DFT results

DFT-PBEsol predicts that Lu1 Mg1 Ni2 P2 in P-3m1 has a formation energy of -0.9 eV/atom.
DFT-HSE06 gives stannite Ag2CdSnS4 a formation energy of -0.5 eV/atom. In the lab, Ag2CdSnS4 (phase not stated) shows a formation enthalpy of -383.3 kJ/mol (298 K).
OFR2 gives Sc4Se3O4 in Amm2 a formation energy of -2.8 eV/atom.
RPA@r2SCAN predicts that Ga2 Mg1 O6 Si1 in R3 has a formation energy of -2.6 eV/atom.
WC gives Cl5 Rb2 Sc1 in P4/mmm a formation energy of -2.3 eV/atom.
SevenNet-l3i5 (machine-learned potential) gives Ga1 In3 P1 Sb3 in Pm a formation energy of -0.1 eV/atom.
MACE-MPA-0 (machine-learned potential) gives Cd1 Pt5 in P4/mmm a formation energy of -0.1 eV/atom.
mBEEF predicts that Cu1 Sn2 in Fm-3m has a formation energy of 0.0 eV/atom.
PET-OMat-S (machine-learned potential) gives Mo1 N6 V5 in P-62m a formation energy of -1.1 eV/atom.
DFT (LDA) predicts that Cd5 Pb1 S3 Te3 in P1 (remark: doubtful: it includes the strain energy of another functional's geometry) has a formation energy of -0.4 eV/atom.
DFT-r2SCAN predicts that B1 In1 Li2 S4 in I-4 has a formation energy of -1.0 eV/atom.
DFT-r2SCAN predicts that In2 Sc2 Zr1 in I4/mmm has a formation energy of -0.2 eV/atom.
DFT-PBEsol gives Nb4VW3Al4 in P2/m a formation energy of -0.1 eV/atom.
DFT (LDA) predicts that AuCu2In in P4/mmm has a formation energy of -0.1 eV/atom.
SevenNet-0+D3(BJ) (machine-learned potential) predicts that As1 H1 Si1 in P3m1 has a formation energy of 0.0 eV/atom.
DFT-r2SCAN predicts that strontium dioxide (SrO2) in Pa-3 has a formation energy of -2.0 eV/atom. When SrO2 (I4/mmm) is measured, the formation enthalpy is -630.9 kJ/mol (298 K).